Computed values

Compound	Symmetry	Case	Method	Remark	Highest power factor over relaxation time (300 K) [×10¹⁰ W/(m K² s)]	Highest power factor over relaxation time (600 K) [×10¹⁰ W/(m K² s)]	Highest power factor over relaxation time (900 K) [×10¹⁰ W/(m K² s)]
Na2SiO2(OH)2·4H2O	P-1	hole carriers	r2SCAN with spin–orbit coupling	The holes are so heavy that they may hop rather than move in bands, which the calculation assumes	3.1	3.0	3.6
PdF2-type MgF2	-	hole carriers	HSE06 with spin–orbit coupling	The holes are so heavy that they may hop rather than move in bands, which the calculation assumes	21	31	31
Na2PtO3	Fddd	electrons	HSE06 with spin–orbit coupling	-	11	21	24
NdLiGe	P-62m	hole carriers	r2SCAN with spin–orbit coupling	The undoped crystal's own electrons and holes change the coefficient by 10 μV/K or more up to 10²⁰ per cm³ at 300 K, up to 10²⁰ at 600 K and up to 10²¹ at 900 K, and the second set's often at heavier doping and lower temperature too. Those values, of which some even have their sign reversed, hang on the overlap, and on giving electrons and holes the same relaxation time. r2SCAN can close a real gap. In the DFT code and without spin-orbit coupling, HSE06 gives these bands no gap	14	35	47
Ag3Ga3SiSe8	P-4	holes	r2SCAN with spin–orbit coupling	-	15	23	25
ordered CaSe0.5S0.5	P4/nmm	n-type carriers	r2SCAN with spin–orbit coupling	-	11	29	53
Nb2MgO6	C2/m	n-type carriers	HSE06 with spin–orbit coupling	-	37	58	62
SnCs2As2	Ibam	n-type carriers	HSE06 with spin–orbit coupling	-	26	51	65
C26H32N4O8Zn	P-1	n-type carriers	HSE06 with spin–orbit coupling	-	7.2	11	11
augelite (Al2PO7H3)	-	n-type carriers	r2SCAN with spin–orbit coupling	-	2.9	8.2	15
ZrPbO3	Imma	hole carriers	r2SCAN with spin–orbit coupling	-	9.8	28	43
C12H22CaO14	C2	hole carriers	r2SCAN with spin–orbit coupling	The holes are so heavy that they may hop rather than move in bands, which the calculation assumes	5.7	8.5	12